Simulation summary

gaseous Sn(dmamp)2 (name: bis(1-dimethylamino-2-methyl-2-propoxo)tin) was studied in binary-encounter-Bethe (BEB) theory on G0W0 levels//ωB97X-D3(BJ) (remark: not checked against measurements), where its Maxwell-averaged electron ionisation rate coefficient ⟨σv⟩ at T$_e$ = 2 eV equals 1.8e-15 m³/s, its Maxwell-averaged electron ionisation rate coefficient ⟨σv⟩ at T$_e$ = 3 eV equals 1.2e-14 m³/s, its Maxwell-averaged electron ionisation rate coefficient ⟨σv⟩ at T$_e$ = 5 eV equals 7e-14 m³/s and its Maxwell-averaged electron ionisation rate coefficient ⟨σv⟩ at T$_e$ = 10 eV equals 3.5e-13 m³/s.
Within r²SCAN, layered hexagonal phase of ZnO with a manganese cation fraction of 16.7%, constrained to stay flat (zero pressure, one Zn$_{40}$Mn$_8$O$_{48}$ SQS) (remark: not checked against measurements; a structure has almost no gap, so the k-mesh may be too coarse; sensitive to the k-mesh or electronic state) is found to have an energy above the wurtzite phase of 100.4 meV per formula unit.
Within HSE, the S$_\text{N}$–Ca$_\text{Ga}$ pair in wurtzite gallium nitride (charge state +1, total spin 1/2, point group approx. Cs) is found to have a spin population summed over all Ca atoms of 0.04 electrons, a spin population summed over all Ga atoms of -0.02 electrons, a spin population summed over all N atoms of 0.98 electrons and a spin population summed over all S atoms of 0.00 electrons.
Within DD-r2SCAN, the Ca$_\text{Ga}$–C$_\text{O}$ pair in β-gallium oxide in #12 (ground-state structure at each charge state q) (remark: the pair may not be bound; the supercell may bias an open shell's anisotropy; not checked against measurements) is found to have a biaxial strain coefficient of the formation energy ((001) plane, tensile strain positive) in charge state -2, Fermi energy at the valence-band maximum of -427 meV/% and a dE_f/dε (uniaxial stress ∥ [100], tensile ε > 0, q = -2, E$_F$ = E$_{VBM}$) of -113 meV/%.